Calculated properties

According to ωB97M(2)//PBE0-D3(BJ), the gas-phase reaction Mo(OiPr)6 → Mo(OH)(OiPr)5 + propene (remark: not checked against measurements) has a heat of reaction at 298 K (ΔH, negative if exothermic) of 78.4 kJ mol⁻¹. At the r²SCAN on HSE06 geometries level, a La atom occupying an Al lattice site (La_Al) in alpha-Al2O3 (charge +2, spin 1, about C1 symmetry, nucleus: O with 4 Al at 1.86 to 1.99 Å, 2.57 Å from the atom with the most spin) shows an e²qQ/h for ¹⁷O of 1.77 MHz and an integrated spin magnetization in the atom's Voronoi volume of 0.046 electrons. At the r²SCAN level, an O atom (bonded to 2 In, 1 Ga and 1 Zn; 3.56 Å from the defect) at an O vacancy holding one H (charge -1; as H on metal; the missing O was bonded to 2 In, 1 Ga and 1 Zn; nearest metals In at 1.5 Å, In at 1.8 Å, In at 2.6 Å, In at 2.8 Å and Ga at 3.4 Å) in amorphous In-Ga-Zn-O (In:Ga:Zn = 2:3:1) (remark: such values missed their lab check; a learned potential made the glass; metals trap two of the electrons, and in HSE06 such forms are almost never as stable as charge +1) shows a ¹⁷O quadrupole coupling constant (C_Q) of 3.36 MHz and a η_Q of 0.09. At the HISS level, an As atom occupying an O lattice site (As_O) in monoclinic Ga2O3 (O sublattice position coordinated by 4 Ga atoms, mean separation 2.01 Å, total spin magnetization 0 μB (charge state +5), 1 μB (charge state +4)) (remark: it has rearranged away from the named sites; the same atoms are lower as another defect; one charge is never the lowest (negative U); an unsure charge correction; from an extrapolated curve; such barriers missed their lab check, and real ones can be far lower) shows an E_b,n (classical, CC diagram, q = +5 before capture) of 0.02 eV and a Marcus barrier for electron capture in charge state +5 of 0.01 eV. According to r²SCAN, a W atom (bonded to 1 O at 2.31 Å and 8 W at 2.65 to 3.18 Å; in the electrode's outer plane) in a stack of amorphous SiO2 between W(110) electrodes with 1.8 more O per nm² (remark: one small model of the interface; the stack has a lower, rebuilt form) has a Bader charge on W in the ground state of 0.19 e. At the r²SCAN level, N_O in the TaN(001)–m-HfO2(001)–TaN(001) capacitor stack (distance to the outermost electrode plane 2.1 Å, interface 1, neighbours: 2 Hf, 1 Ta, sheet density 7.5×10¹³ cm⁻²) (remark: one site in one model; includes a wider rearrangement of the stack; not checked against measurements) shows an E^f at E_F of the metal electrode, vs. N2 and O2 molecules of 2.41 eV. According to PBEsol ΔSCF on r²SCAN+rVV10 geometries, an N atom (bonded to 2 C and Sn; one of 3 alike) of intact adsorbed Sn(NMe2)4 on non-crystalline Si3N4 functionalized with NH2 at 4.3 groups/nm² and NH at 4.3 groups/nm² (adsorbed at a surface density of 0.86 × 10¹⁴ per cm²) (remark: its lab check passed, but had no case like this; one small patch, and a learned potential made the glass; the surface is metastable, as it has a lower form; partly dissociated, with a bond stretched by over 18%; a bond of the surface opens) has a binding energy E_b of the nitrogen 1s level with respect to the vacuum level of the surface without adsorbates (calibrated to one measured line) of 402.55 eV and a N 1s core-level shift with respect to the substrate line of 1.39 eV. According to optB88-vdW//rev-vdW-DF2, the reaction CoO(Cp)* → CoO* + (Cp)* on Co(0001) (remark: this method puts whole depositions too far uphill) has a ΔE_rxn (species adsorbed separately) of 0.52 eV. At the HSE level, ZnO (wurtzite), Hf content 2.08% of cation sites, compensating cation vacancies 2.08% of cation sites (zero pressure, one Zn46HfO48 SQS, single-domain state) (remark: not checked against measurements) shows a piezoelectric coefficient e33 of 1.33 C/m², a piezoelectric coefficient e31 of -0.48 C/m², a piezoelectric coefficient e15 of -0.40 C/m² and an effective piezoelectric stress coefficient e31,f of a clamped film of -1.15 C/m². At the ωB97M-V//ωB97X-D3(BJ) level, the gas-phase dissociation InH2(NMe2)⁻ → InH2 + NMe2⁻ (remark: not checked against measurements) shows an E_diss at 0 K of 2.66 eV. According to rev-vdW-DF2, an adlayer of atomic F on Al-terminated RuAl(100) (1.07 nm² cell) (remark: not checked against measurements; the surface itself rearranges; may be far too high, as forms that rebuild the surface were set aside) has a mean formation energy per adsorbate at 20.5 per nm², against F2(g) of -3.89 eV, a mean formation energy per adsorbate at 21.4 per nm², against F2(g) of -3.81 eV and a mean formation energy per adsorbate at 22.3 per nm², against F2(g) of -3.71 eV. According to r²SCAN+rVV10, intact Hf–O bond near the amorphous HfO2/amorphous InGa3Zn2O8 interface (3.0 Å into the amorphous HfO2 from interface 1, total charge 0, reaction: among the atoms of Hf-O + HF, a step that breaks O-Hf, O-H, O-Hf, O-Hf, Hf-O, Hf-O and Hf-F and forms Zn-O, O-Hf, O-Hf, O-Hf, O-Hf, O-Hf, O-H, Hf-F, Hf-O, Hf-F and Hf-O) (remark: one path at one site in one model; a more direct path may be much lower; may include a change elsewhere in the stack; more than one step, with one saddle converged; not checked against measurements) has an E_TS − E(site⁰) − E(HF, gas) of 0.04 eV. At the RPBE ΔSCF on r²SCAN+rVV10 geometries level, a surface Mo atom (bonded to 2 O and 10 Mo, and to O of the adsorbate; 1.1 Å below the adsorbate-free surface's top heavy atom) beside intact adsorbed RuCpEt(CO)2 on half-monolayer (2×1) phase of O in triply coordinated sites on Mo(110) (adsorbed at a surface density of 0.89 × 10¹⁴ per cm²) (remark: its lab check passed, but had no case like this) shows a Mo 3d5/2 binding energy (referenced to the Fermi level, calibrated to one measured line) of 228.30 eV and a Mo 3d5/2 core-level shift with respect to the substrate line of 0.41 eV. At the r²SCAN with semicore states level, a Zn atom (bonded to 4 O at 1.95 to 2.03 Å) in amorphous In-Ga-Zn-O (In:Ga:Zn = 2:1:1) (pristine, quenched model 4) (remark: such values missed their lab check; a learned potential made the glass) shows a ⁶⁷Zn NQCC (C_Q) of -20.4 MHz. At the PBEsol on rescaled r²SCAN geometries (VASP) level, Se on Sb's site at the intrinsic stacking fault on (111) in cubic InSb (F-43m, no. 216) (charge state +1, relative to its bulk site on the lower-energy side of the polar fault) (remark: not checked against measurements; uncertain by about 0.005 eV from the potential step across the fault) shows a segregation energy E_seg (negative if favourable) in locally hexagonal stacking, 0.5 Å from the fault centre on the anion-face side of -0.018 eV and a segregation energy in a hexagonally stacked layer 3.3 Å from the fault centre towards the cation face of -0.008 eV. At the PBEsol on r²SCAN+rVV10 geometries level, an isolated slab of 6 cation layers cleaved from bulk rutile TiO2 (P42/mnm) along the (100) plane (clean slab) (remark: not checked against measurements) shows a surface formation energy (mean of both faces) of 0.8 J/m² and a magnitude of the vacuum-level step across the film of 0.00 eV. At the r²SCAN+rVV10 level, pyrrole adsorbed on bare monoclinic WO3(001) (associative (non-dissociative) adsorption at 0.92 nm⁻²) shows a net Bader charge of the adsorbate of 0.15 e and a ΔE_vac on adsorption of -0.49 eV. According to ωB97M-V//ωB97X-D3(BJ), gaseous ScI2 (name: scandium diiodide) (remark: spin-contaminated) has a Sc 4s contribution to the orbital occupied by the extra electron at the optimized anion geometry of 46 %, a Sc 3d contribution to the orbital occupied by the extra electron at the optimized anion geometry of 43 %, a fraction of the relaxed anion's excess-electron orbital outside the occupied free-atom shells of 11 % and an rms radius of the anion orbital holding the extra electron after geometry relaxation of 1.9 Å. At the rev-vdW-DF2//r²SCAN+rVV10 level, the reaction C5H9O2* → C4H9* + CO2 at a full inhibitor layer of pivalic acid (bound by tBuCOOH → C5H9O2* + ½ H2; 3.8 per nm²) on clean (0001) facet of Ru (1.57 nm² supercell) (remark: r2SCAN+rVV10 missed its lab check on layers' densities and losses; a higher saddle may lie on the way; other bonds change too) shows an activation energy (E_act) of 1.54 eV. At the r²SCAN+rVV10 level, NH2(ads) on bare monoclinic-phase HfO2(001) (associative (non-dissociative) adsorption at 0.95 nm⁻²) (remark: the surface is metastable, as it has a lower form) shows a shortest N_ads–Hf_surf bond distance of 2.31 Å and a largest-magnitude change in N-H bond length on adsorption (signed) of -0.011 Å. At the r²SCAN+rVV10 level, a top Ca atom (originally bonded to 7 F) carrying 2 CH3 (the surface has 2 F fewer) on CaF2 surface with (111) orientation (1.52 nm² surface cell) shows a QTAIM charge of the Ca atom of 1.66 e, a sum of the Bader charges of the ligands of -1.56 e, an outward displacement of the Ca atom of 0.01 Å, a shortest calcium–surface bond length of 2.33 Å and a number of unbroken bonds between the Ca atom and the surface of 5. According to binary-encounter-Bethe (BEB) theory on Hartree-Fock orbitals with an ωB97M-V threshold, gaseous InBr3(OMe2) (name: tribromo(dimethyl ether)indium) (remark: not checked against measurements) has a ⟨σ_ion v⟩ for Maxwellian electrons at kT_e = 2 eV of 6.5e-16 m³/s, a ⟨σ_ion v⟩ for Maxwellian electrons at kT_e = 3 eV of 5.3e-15 m³/s, a ⟨σ_ion v⟩ for Maxwellian electrons at kT_e = 5 eV of 3.4e-14 m³/s and a ⟨σ_ion v⟩ for Maxwellian electrons at kT_e = 10 eV of 1.7e-13 m³/s. According to LAK on r²SCAN geometries, an In atom (bonded to 5 O; to 6 O without the defect; 3.93 Å from the defect) at an O vacancy holding two H (charge 0; as two H on metals; the missing O was bonded to 4 In; nearest metals In at 2.1 Å, In at 2.2 Å, In at 2.7 Å, In at 3.0 Å and In at 3.5 Å) in a-InZnO (In:Zn = 2:1) (remark: such values missed their lab check, which had only other elements; a learned potential made the glass; the structure isn't a minimum in HSE06) has a quadrupole coupling constant C_Q of ¹¹⁵In of 188 MHz. At the RPBE//r²SCAN+rVV10 level, the etch step CF4(g) → CF3 (on 1 Si) + F (on 1 Si) (CF4 breaking its C-F bond) on bare Si(100), with buckled dimers (p(2×2)) (1.18 nm² cell) (remark: not checked against measurements) shows an adsorption energy of the reactant in the initial state, negative when bound of 0.15 eV and a ΔE_rxn (separated reactants → product) of -2.24 eV. At the HSE06 on r²SCAN geometries level, an O atom (neighbours Ga at 1.94 Å (which has 4 O), Ga at 1.98 Å (4 O), Zn at 2.03 Å (4 O), In at 2.32 Å (4 O); 3.52 Å from the defect) at an O vacancy holding one H (charge 0; as H on metal; the missing O was bonded to 1 In and 2 Ga; nearest metals Ga at 1.7 Å, In at 2.3 Å, Ga at 2.5 Å, Ga at 3.5 Å and Zn at 3.6 Å) in low-density a-InGaZnO4 (ρ = 5.53 g/cm³) (remark: a learned potential made the glass; it may ionize in a larger cell; this form is never the stable one in HSE06) shows a l = 0 component of the spin population in the atom's PAW augmentation sphere of 0.013 electrons and an atomic p spin population (PAW sphere) of 0.058 electrons. According to r²SCAN+rVV10, initially bare bixbyite In2O3(111), after adsorbing 3.4 HBr per nm² (1.78 nm² cell) has a ΔE_vac vs. the unmodified surface (referenced to the potential deep in the slab) of 0.87 eV. At the LAK on r²SCAN geometries level, an In atom (bonded to 4 O and 1 H; to 5 O without the defect; 2.08 Å from the defect) at an O vacancy holding one H (charge +1; as H on metal; the missing O was bonded to 3 In; nearest metals In at 2.1 Å, In at 2.2 Å, In at 2.4 Å, In at 3.1 Å and In at 3.2 Å) in amorphous In-Ga-Zn oxide (In:Ga:Zn = 4:2:3) (remark: such values missed their lab check, which had only other elements; a learned potential made the glass) shows a quadrupole coupling constant C_Q of ¹¹⁵In of 220 MHz. At the B2GP-PLYP-D3(BJ)//ωB97X-D3(BJ) level, the gas-phase dissociation ZnCl2(NCMe) → ZnCl2 + MeCN (NCMe: acetonitrile) (remark: not checked against measurements) shows a bond strength (BDE, 0 K) of 0.65 eV. At the r²SCAN-D4//ωB97X-D3(BJ) level, gaseous SiMeF2 (name: difluoro(methyl)silicon) (remark: this method's mean absolute error is over its lab check's limit) shows an EA_ad of 1.39 eV. According to RPBE on r²SCAN geometries, interstitial Rh in amorphous Ta36Si14N50 (geometry-optimized from the largest cavities, site average) (remark: the same calculation in r2SCAN missed its lab check; a learned potential made the glass; the glass settled further at some sites; single hops understate the barrier to diffusion) has a single-hop diffusion barrier, easiest hop of 1.26 eV and a solution energy at the transition state of the lowest-barrier hop (bulk Rh reference) of 1.23 eV. At the PBE0-D3(BJ)//ωB97X-D3(BJ) level, the vapor-phase reaction of the amidinate Ir(Me-amd)(CO)2 with HCl yielding IrH(Me-amd)Cl(CO)2 (Me-amd: N,N'-dimethylacetamidinate) (remark: the same calculation in ωB97M-V missed its lab check on transition metals' reaction enthalpies; the path may end in a higher isomer of the product) shows a heat of reaction ΔH at 298 K of -72.2 kJ mol⁻¹. At the r²SCAN+rVV10 level, a free-standing cubic (P-43m) ZrO2(111) slab with 5 cation layers (in-plane lattice relaxed, with areas as cut, bare, held to its symmetry) (remark: this method missed its lab check; keeps its phase only while its symmetry is held) shows a (d_1,2 − d_bulk)/d_bulk for cation planes numbered from the face with higher E_vac of 1.5 %, a (d_2,3 − d_bulk)/d_bulk for cation planes numbered from the face with higher E_vac of 3.5 %, a (d_3,4 − d_bulk)/d_bulk for cation planes numbered from the face with higher E_vac of 3.5 % and a (d_4,5 − d_bulk)/d_bulk for cation planes numbered from the face with higher E_vac of 1.8 %.